DFT results

fluorinated monoclinic HfO$_{2}$($\bar{1}$11) surface with 18.3 F atoms per nm², one impact of a neutral 25 eV Ar atom, incident at 30° from the normal, on a line that passes 1.72 Å from F 1.0 Å above the top and 1.09 Å from Hf 0.5 Å below the top, slab at 0 K, depths below the host's highest atom, negative above it; r2SCAN molecular dynamics (remark: one trajectory, not a mean); change in potential energy ΔU at t = 227.5 fs: 10.94 eV
Si(111), with one H on each top Si atom, then modified (added H: 10.4 per nm²), recoil ejection of H from the surface, kick along the outward normal to the H atom, which has 1 H-Si bond to the surface and is outermost, 1.15 nm² cell at 0 K, one trajectory after a recoil of 3.809 eV; r2SCAN molecular dynamics; change in potential energy ΔU at t = 2.11 fs: 1.18 eV; change in potential energy ΔU at t = 4.92 fs: 2.63 eV; change in potential energy ΔU at t = 9.26 fs: 3.27 eV; change in potential energy ΔU at t = 14.45 fs: 3.49 eV